We ran DFT (PBEsol) on GaAs (at 6 GPa) and found that its cell parameter a is 5.525 Å, its ρ_calc is 5.697 g/cm^3, its ⟨d_NN⟩ is 2.392 Å, its smallest first-neighbour distance of arsenic is 2.392 Å, its distance from arsenic to the furthest atom in its first coordination sphere is 2.392 Å and its volumetric change is -7.028 %. Experimentally, GaAs (F-43m) at ambient pressure has a density of 5.3169 g/cm³ (single crystal, 298 K). Experimentally, GaAs (zincblende, F-43m) at ambient pressure has a = 5.654 Å.
We ran GLLB-SC on strontiofluorite (SrF2) and found that its computed band-gap energy is 12.95 eV.